crystal & symmetry & system & theory & remark & result \\
\hline
rhombohedral ordered LiTa$_{0.5}$Nb$_{0.5}$O$_{3}$ & R3 & ε$_{biax}$ = -0.75% in the (11$\bar{2}$0) plane & PET-OMat-S (machine-learned potential) & - & E$_{strain}$ 1.000 meV per atom; mean in-plane normal stress in the tension-positive convention -1.964 GPa \\
orthorhombic ordered Sn$_{0.25}$Si$_{0.75}$C & Amm2 & - & GFN1-xTB (tight binding) & - & effective mass of electrons 0.42 mₑ \\
trigonal ordered Sn$_{0.25}$Si$_{0.25}$Ge$_{0.5}$ & P3m1 & ε$_{biax}$ = +2% in the (0001) plane & DFT-LDA & - & cell parameter a 4.146 Å; length of lattice vector c 6.703 Å; density ρ 4.861 g/cc; average nearest-neighbor distance ⟨d$_{NN}$⟩ 2.494 Å; shortest center-to-vertex distance in the Si coordination polyhedron 2.496 Å; distance from silicon to the furthest atom in its first coordination sphere 2.588 Å \\
GaVCGe & P3m1 & at 1.5 GPa & revPBE & doubtful & magnetic moment per atom 0.2 μ_B/atom \\